DFT results

compound; symmetry; system; theory; DOS within ~0.2 eV of EF [states/eV per atom]
Zr3Ir2Cu; Cmmm; -4.5% strain applied along the [001] axis; WC; 0.747
Hf3AuN; Pm-3m; -1% biaxial strain parallel to (110); rev-vdW-DF2; 0.539